crystal, symmetry, system, theory, remark, result
Al4Ag5(100), "I4/mmm, no. 139", 8.7 Å thick film, r2SCAN+rVV10, doubtful, vacuum work function 4.3 eV
HgNaRb2F6, "Fm-3m, no. 225", "O_F, substituted fraction x = 1/24", DFT-PBEsol, -, electronic DOS in a window of about ±0.4 eV centered on the Fermi energy 0.520 states/eV per atom